Mn2Ru2Al in I4/mmm, (001) surface / r²SCAN / surface energy 1.37 J/m²
Fe₁₃Si₂ in P1̄, No. 2, (113) surface plane / r²SCAN / work function 4.73 eV
Y2Te2S in Pnma / r2SCAN+rVV10 / energy of formation -1.82 eV per atom
K₂OsNbO₆ in Fm3̄m, No. 225 / r2SCAN+rVV10 / density 6.24 g/cm³ / cohesive energy 5.62 eV/atom / states at Fermi level 0.092 per eV per atom